First-principles data

Formula; Space group; System; Method; Calculated E_gap [eV]
AuPd; Pmma; on the lattice of AuAg; HSE12s; 0.0